Computed values

r2SCAN+rVV10 run on Ti5Ir3 [#123] finished: density of electronic states g(E) within roughly 0.2 eV on either side of the Fermi level = 0.579 states/eV per atom
r2SCAN run on CoIrAg [#107] finished: E_form = 0.27 eV per atom
r2SCAN run on PdPtAgGa [#139], biaxial ε∥ = -2%, (001) plane finished: lowest zone-centre optic mode frequency (negative when imaginary) = 77.41 cm-1
PBEsol run on Ni4HgSb [#12] finished: bulk modulus B = 168 GPa
HSE06 run on Sn2PtS3Se3 [#8] finished: calculated energy gap = 1.65 eV
vdW-DF-cx run on ordered Sn0.5Ge3.5C [#119] finished: density of electronic states g(E) within roughly 0.2 eV on either side of the Fermi level = 0.181 states/eV per atom
GW (G₀W₀@r2SCAN) run on CdMg2S2Se [#160], at 2 GPa finished: calculated lowest direct band-gap energy E_dir = 3.089 eV
r2SCAN run on RaPdBr6 [#166] (remark: without LO-TO splitting) finished: highest phonon wavenumber at q = 0 (without LO–TO splitting) = 235 cm-1
PET-OMat-S (machine-learned potential) run on LiMoOsAl [F-43m], +2.4% biaxial strain in the (001) plane finished: cell volume per atom = 14.3 Å³/atom
MACE-MPA-0 (machine-learned potential) run on ordered AlTlTe0.5Se1.5 [#156] finished: cell volume per atom = 25.9 Å³/atom
HSE06 run on cinnabar-type mercury(II) selenide, same cell size and shape as CdSe finished: highest Γ-point phonon frequency of the simulation cell = 225.9 cm-1
PBEsol run on Pd5AgS [#123] finished: c44 = 37.93 GPa, ν_VRH = 0.373, speed of sound (longitudinal, polycrystalline) = 4.734 km/s, polycrystalline transverse sound velocity = 2.131 km/s, Debye temperature ΘD from the average sound velocity = 290.0 K